Computed values

When Ta substituting for Ti in TiPdGe (space group P31m) (1 in 9) is calculated with MACE-MPA-0 (machine-learned potential), the ΔE_sub is 0.91 eV.